DFT results

We ran GGA-PBEsol on Hf4Co2Cu (space group R-3m) and found that its formation energy is -0.2 eV per atom.
We ran HSE06 on CaIn2I4 (space group C2/m) (remark: doubtful: it includes the strain energy of another functional's geometry) and found that its formation energy is -1.1 eV per atom.
We ran r²SCAN+SOC on SnGe4Si7 (space group P3m1) (remark: doubtful: it includes the strain energy of another functional's geometry) and found that its formation energy is 0.1 eV per atom.
We ran GGA-PBEsol on PbHf6As2 (space group P3) and found that its formation energy is -0.5 eV per atom.
We ran GGA-PBEsol on In3Au3Ag3Cu (space group P3m1) and found that its formation energy is -0.1 eV per atom.
We ran HSE06 on Pb2Cd3Se3TeS (space group Cm) and found that its formation energy is -0.6 eV per atom.
When PtPdCdIn (space group Pmmm) is calculated with optB86b-vdW (remark: doubtful: it includes the strain energy of another functional's geometry), the formation energy is -0.4 eV per atom.
We ran PET-MAD-S 1.6 (machine-learned potential) on AgBGeS4 (space group I-4) and found that its formation energy is -0.4 eV per atom.
When IrMn3 (space group Pm-3n) is calculated with MACE-MPA-0 (machine-learned potential) (remark: not the ground state), the formation energy is -0.1 eV per atom.
We ran RPA@r²SCAN on Ni2B3 (space group P63/mmc) and found that its formation energy is 0.1 eV per atom.
We ran rSCAN on SnCd3Ag2 (space group C2/m) and found that its formation energy is 0.0 eV per atom.
When Ta5Rh (space group C2/m) is calculated with MACE-MPA-0 (machine-learned potential), the formation energy is -0.2 eV per atom.
We ran PET-OMAD-S (machine-learned potential) on Bi2Zn2Mg (space group P-3m1) and found that its formation energy is 0.0 eV per atom.
When V2RhNi8 (space group C2/m) is calculated with HSE06 (remark: doubtful: it includes the strain energy of another functional's geometry), the formation energy is 0.0 eV per atom.
We ran r²SCAN on Zn2CdTe3 (space group P3m1) and found that its formation energy is -0.5 eV per atom.
We ran PET-MAD-S 1.6+D3(BJ) (machine-learned potential) on GeSn2S4Se2 (space group C2/m) and found that its formation energy is -0.4 eV per atom.
When NiGaInScO6 (space group R3) is calculated with mBEEF (remark: doubtful: it includes the strain energy of another functional's geometry), the formation energy is -2.1 eV per atom.
We ran r²SCAN+D3(BJ) on ordered AlAs0.8Sb0.2 (space group I-4) and found that its formation energy is -0.5 eV per atom.
When Al5Mo (space group P6322) is calculated with OFR2 (remark: doubtful: it includes the strain energy of another functional's geometry), the formation energy is -0.2 eV per atom.
When Sn4AuAgLa2 (space group Amm2) is calculated with r²SCAN+rVV10+SOC, the formation energy is -0.6 eV per atom.
When In6Te2Se3S (space group P3m1) is calculated with PBEsol+D3(BJ) (remark: doubtful: it includes the strain energy of another functional's geometry), the formation energy is -0.3 eV per atom.
When Cr3N2 (space group R-3c) is calculated with GGA-PBEsol, the formation energy is -0.6 eV per atom.
We ran PET-OMat-S (machine-learned potential) on AlAsS4 (space group I-4) and found that its formation energy is -0.4 eV per atom.
We ran r²SCAN on Ag3AsS3Te (space group R3m) and found that its formation energy is 0.0 eV per atom.